According to r²SCAN+rVV10, a (001)-oriented surface of orthorhombic RhLaGe (Pmmn) has an E$_{surf}$ of 0.67 J/m^2. At the r²SCAN+rVV10 level, a (103)-oriented surface of tetragonal AuLa$_{2}$O$_{2}$ (I4/mmm) shows an E$_{surf}$ of 0.86 J/m^2. At the r²SCAN+rVV10 level, a (01-12)-oriented surface of delafossite CuLaO$_{2}$ shows an E$_{surf}$ of 0.73 J/m^2. At the GGA-PBE level, a (20-21)-oriented surface of hexagonal GaMgY (P-62m) shows an E$_{surf}$ of 1.16 J/m^2. At the r2SCAN meta-GGA level, a (20-1)-oriented surface of monoclinic tungsten diarsenide (WAs$_{2}$) (C2/m) shows an E$_{surf}$ of 0.57 J/m^2. According to r2SCAN meta-GGA, the (110) surface of KPaO3 (Pm-3m) has an E$_{surf}$ of 1.06 J/m^2. At the r2SCAN meta-GGA level, a (001)-oriented surface of tetragonal GaIrLa (P4/nmm) shows an E$_{surf}$ of 0.45 J/m^2. According to r2SCAN meta-GGA, a (10-2)-oriented surface of monoclinic ScCaGe$_{2}$ (P2$_{1}$/m) has an E$_{surf}$ of 0.96 J/m^2. According to r2SCAN meta-GGA, the (112) surface of AcCuSi (I41md) has an E$_{surf}$ of 0.96 J/m^2. According to r2SCAN meta-GGA, a (101)-oriented surface of monoclinic Ag$_{2}$AcBa (P2$_{1}$/m) has an E$_{surf}$ of 0.57 J/m^2. According to GGA-PBE, a (0001)-oriented surface of trigonal PtV$_{8}$ (P-3m1) has an E$_{surf}$ of 2.58 J/m^2. At the r2SCAN meta-GGA level, a (001)-oriented surface of orthorhombic AgPdRa$_{2}$ (Amm2) shows an E$_{surf}$ of 0.26 J/m^2. At the r2SCAN meta-GGA level, a (100)-oriented surface of orthorhombic RhScSi (Pnma) shows an E$_{surf}$ of 2.05 J/m^2. According to r²SCAN+rVV10, a (10-13)-oriented surface of hexagonal LaHSe (P6$_{3}$/mmc) has an E$_{surf}$ of 1.11 J/m^2. According to r²SCAN+rVV10, a (100)-oriented surface of cubic CdNi$_{4}$Lu (F-43m) (nonmagnetic calculation) has an E$_{surf}$ of 2.36 J/m^2. According to r2SCAN meta-GGA, a (110)-oriented surface of cubic Ga$_{4}$Cr (Im-3m) (different surface termination, without spin polarization) has an E$_{surf}$ of 1.65 J/m^2. At the r2SCAN meta-GGA level, a (211)-oriented surface of tetragonal AlHf$_{2}$ (I4/mcm) shows an E$_{surf}$ of 1.94 J/m^2. At the r²SCAN+rVV10 level, a (0001)-oriented surface of rhombohedral BZO (BaZrO$_{3}$) (R-3) shows an E$_{surf}$ of 0.73 J/m^2. At the r²SCAN+rVV10 level, a (0001)-oriented surface of trigonal GaCaGeH (P3m1) shows an E$_{surf}$ of 0.80 J/m^2. At the r²SCAN+rVV10 level, a (10-13)-oriented surface of hexagonal CuCaAs (P6$_{3}$/mmc) shows an E$_{surf}$ of 1.18 J/m^2. According to GGA-PBE, a (210)-oriented surface of B2 rhodium aluminide has an E$_{surf}$ of 2.13 J/m^2. At the r2SCAN meta-GGA level, a (001)-oriented surface of tetragonal GaIrBa (P4/nmm) shows an E$_{surf}$ of 0.15 J/m^2. At the r²SCAN+rVV10 level, a (110)-oriented surface of orthorhombic TiScAgS$_{4}$ (Imma) shows an E$_{surf}$ of 0.69 J/m^2. At the GGA-PBE level, a (010)-oriented surface of orthorhombic Sr$_{4}$CsGe$_{5}$ (Cmcm) shows an E$_{surf}$ of 0.03 J/m^2. At the GGA-PBE level, the (100) surface of Pb (Fm-3m) shows an E$_{surf}$ of 0.31 J/m^2. When Pb (Fm-3m) is measured, the mean surface energy is 0.56 J/m² (generally measured just below melting point). At the r²SCAN+rVV10 level, a (001)-oriented surface of monoclinic CsSiHSe (C2/m) shows an E$_{surf}$ of 0.33 J/m^2. At the r2SCAN meta-GGA level, a (11-20)-oriented surface of hexagonal AuNi$_{2}$Mg$_{3}$La$_{3}$ (P-6) (nonmagnetic calculation) shows an E$_{surf}$ of 0.92 J/m^2. According to r²SCAN+rVV10, a (0001)-oriented surface of trigonal Ba$_{2}$P (P-3m1) has an E$_{surf}$ of 0.27 J/m^2. At the r²SCAN+rVV10 level, a (20-21)-oriented surface of hexagonal LuHSe (P-6m2) shows an E$_{surf}$ of 1.33 J/m^2. According to r²SCAN+rVV10, a (011)-oriented surface of monoclinic SnIn$_{3}$Cl$_{5}$ (Pc) has an E$_{surf}$ of 0.19 J/m^2. At the GGA-PBE level, a (001)-oriented surface of tetragonal Ru$_{2}$ThSi$_{2}$ (I4/mmm) (differently terminated) shows an E$_{surf}$ of 1.69 J/m^2. At the r2SCAN meta-GGA level, a (331)-oriented surface of cubic Ag$_{2}$LuLa (Fm-3m) shows an E$_{surf}$ of 1.03 J/m^2.